{"compound": "GeSi₃C₃Sn", "space_group": "Pm, monoclinic", "method": "PBE+D3(BJ)", "DOS near EF (about ±0.2 eV) [states/eV per atom]": 0.104}
{"compound": "MnP-type palladium monogermanide", "system": "+0.5% [100] uniaxial strain", "method": "GGA-PBE", "DOS near EF (about ±0.2 eV) [states/eV per atom]": 0.278, "strain energy per atom [meV/atom]": -0.001, "stress along the uniaxial loading direction (positive for tension) [GPa]": 0.221}
{"compound": "LiOsO3", "space_group": "R-3c", "system": "-1.5% biaxial strain in the (10-10) plane", "method": "GGA-PBEsol", "DOS near EF (about ±0.2 eV) [states/eV per atom]": 0.509, "strain energy per atom [meV/atom]": 3.871, "average in-plane normal stress (+ tensile, − compressive) [GPa]": -4.188}
{"compound": "In₂CO", "space_group": "P-6m2, hexagonal", "method": "GGA-PBEsol", "DOS near EF (about ±0.2 eV) [states/eV per atom]": 0.129}
{"compound": "Ga₂NP", "space_group": "P3m1, trigonal", "method": "rev-vdW-DF2", "DOS near EF (about ±0.2 eV) [states/eV per atom]": 0.088}
{"compound": "SnMn₆GeC₂", "space_group": "P4/mmm, tetragonal", "method": "GGA-PBE", "remark": "doubtful: the average over energy may be far from the value at the Fermi level itself, and can even change the other way", "DOS near EF (about ±0.2 eV) [states/eV per atom]": 0.777, "DOS spin polarization near EF [%]": -38.62}
{"compound": "intermetallic Ru₃Co₂Ni", "space_group": "P-3m1, trigonal", "system": "at the lattice parameters of Fe₃Co₂Ni", "method": "GGA-PBE", "DOS near EF (about ±0.2 eV) [states/eV per atom]": 1.246, "DOS spin polarization near EF [%]": -4.42, "largest local magnetic moment (spin contribution) [μB]": 0.990}
{"compound": "ordered Hf₀.₂Zr₀.₈N", "space_group": "R-3m, rhombohedral", "system": "ε = +3% along [0001], all other strain components zero", "method": "GGA-PBE", "DOS near EF (about ±0.2 eV) [states/eV per atom]": 0.352, "stress along the uniaxial loading direction (positive for tension) [GPa]": 11.60}
{"compound": "MoNaSO", "space_group": "R3m, rhombohedral", "method": "r²SCAN+D3(BJ)-ATM", "DOS near EF (about ±0.2 eV) [states/eV per atom]": 0.388, "⟨vF⟩ [10⁵ m/s]": 4.722}
{"compound": "intermetallic CoNiCu₂", "space_group": "Imm2, orthorhombic", "system": "+1.5% [001] uniaxial strain", "method": "GGA-PBE", "DOS near EF (about ±0.2 eV) [states/eV per atom]": 1.004, "⟨vF⟩ [10⁵ m/s]": 2.583, "DOS spin polarization near EF [%]": -64.62, "largest local magnetic moment (spin contribution) [μB]": 1.584}
{"compound": "intermetallic CoPtAl₂", "space_group": "P4/mmm, tetragonal", "system": "at the lattice parameters of CoNiAl₂", "method": "GGA-PBE", "DOS near EF (about ±0.2 eV) [states/eV per atom]": 0.342, "⟨vF⟩ [10⁵ m/s]": 5.703, "DOS spin polarization near EF [%]": 8.48, "largest local magnetic moment (spin contribution) [μB]": 0.796}
{"compound": "TiSi2", "space_group": "Fm-3m", "method": "AM05", "DOS near EF (about ±0.2 eV) [states/eV per atom]": 1.073, "⟨vF⟩ [10⁵ m/s]": 3.362, "DOS spin polarization near EF [%]": 7.71, "largest local magnetic moment (spin contribution) [μB]": 0.121}